{"compound": "C10H24BrN2NaO5", "space_group": "C2, #5", "method": "r2SCAN+rVV10", "energy of formation [eV/atom]": -0.47}
{"compound": "Sr6CdZr(BO3)6", "space_group": "R-3, #148", "method": "DFT-r2SCAN", "energy of formation [eV/atom]": -2.99}